An O atom (neighbours Ga at 1.82 Å (which has 4 O), In at 2.14 Å (4 O), In at 2.15 Å (5 O); 2.72 Å from the defect) at an O vacancy (charge +1; the missing O was bonded to 1 In, 1 Ga and 1 Zn; nearest metals In at 1.7 Å, Zn at 1.9 Å, Ga at 2.7 Å, Zn at 2.9 Å and Zn at 3.6 Å) in low-density amorphous InGaZnO4 (4.75 g/cm³) was studied in LAK on r²SCAN geometries (remark: a learned potential made the glass; this form is never the stable one in HSE06), where its l = 0 component of the spin population in the atom's PAW augmentation sphere equals 0.010 electrons and its atomic p spin population (PAW sphere) equals 0.055 electrons.